DFT results

Ga segregated to the coincidence interface between Mo(001) and TiN(001), lowest-energy site, one solute atom per 0.79 nm², 8:9 surface unit cell match, twist angle 45°, TiN strain -0.7% and -0.7% / r2SCAN meta-GGA (remark: an idealized interface, with no sites tried inside the TiN) / shortest Ga-Mo distance from the solute 2.64 Å / shortest Ga-Ti distance from the solute 2.65 Å / shortest Ga-N distance from the solute 3.46 Å / Bader charge of the Ga solute -0.65 e / Voronoi volume of the Ga solute 15.4 Å³